At the r²SCAN on r²SCAN+rVV10 geometries level, a surface Ti atom (bonded to 6 O; 1.5 Å below the adsorbate-free surface's top heavy atom) beside intact adsorbed SiF4 on anatase TiO2(001) hydroxylated to 4.7 terminal OH groups/nm² (at a coverage of 0.78/nm²) (remark: the real surface's full reconstruction is left out) shows a Bader charge of Ti (ground state) of 2.34 e and a Bader charge of Ti (with the core hole, counting its charge) of 2.14 e.